DFT results

Within DFT (PBEsol), ordered LiInTe0.5Se1.5 (space group C2, no. 5) is found to have a direction-averaged hole mass mh (harmonic mean) of 0.389 m₀, a GH of 12.65 GPa, a modulus of elasticity (Hill average) of 33.43 GPa, a Poisson's ratio (Hill) of 0.321 and an isotropic aggregate VP of 3.223 km/s. Within DFT (PBEsol), Ag2PAsO6 (space group P-1, no. 2) (remark: doubtful) is found to have a direction-averaged hole mass mh (harmonic mean) of 2.709 m₀. Within DFT (PBEsol), ZnSc2O4 (space group Fd-3m, no. 227) is found to have a direction-averaged hole mass mh (harmonic mean) of 0.937 m₀, a GH of 76.96 GPa, a modulus of elasticity (Hill average) of 199.3 GPa, an elastic stiffness constant C11 of 241.6 GPa and an elastic stiffness constant C12 of 122.0 GPa. Within r2SCAN meta-GGA, CaCu2SiSe4 (space group I-42m, no. 121) is found to have a direction-averaged hole mass mh (harmonic mean) of 0.733 m₀. KMgPCl6 (space group P312, no. 149) was studied in DFT (PBEsol) (remark: doubtful), where its direction-averaged hole mass mh (harmonic mean) equals 6.244 m₀. Within GLLB-SC, ZnTiN2 (space group I-42d, no. 122) is found to have a direction-averaged hole mass mh (harmonic mean) of 1.046 m₀. Within r2SCAN meta-GGA, Ba2Al2O5 (space group C2/m, no. 12) (remark: doubtful) is found to have a direction-averaged hole mass mh (harmonic mean) of 2.866 m₀. Within DFT-LDA, InB3N4 (space group Cm, no. 8) (remark: doubtful) is found to have a direction-averaged hole mass mh (harmonic mean) of 0.923 m₀. Sr3SeTe2 (space group P-3m1, no. 164) was studied in DFT (PBEsol), where its direction-averaged hole mass mh (harmonic mean) equals 0.361 m₀, its GH equals 23.86 GPa, its modulus of elasticity (Hill average) equals 59.33 GPa, its elastic stiffness constant C11 equals 68.08 GPa and its elastic stiffness constant C12 equals 19.87 GPa. Within DFT (PBEsol), ordered SrGaAlTe0.5S3.5 (space group Cm, no. 8) (remark: doubtful) is found to have a direction-averaged hole mass mh (harmonic mean) of 0.837 m₀. Within r2SCAN meta-GGA, Ag5ScF8 (space group C2/m) (remark: doubtful) is found to have a direction-averaged hole mass mh (harmonic mean) of 4.919 m₀. Within WC, ordered Ba0.5Sr0.25Ca0.25O2 (space group Immm, no. 71) (remark: doubtful) is found to have a direction-averaged hole mass mh (harmonic mean) of 2.653 m₀.